With HISS, we obtain for an Ir2Ni(110) slab (Immm, No. 71) (13.0 Å film) a work function of 5.3 eV.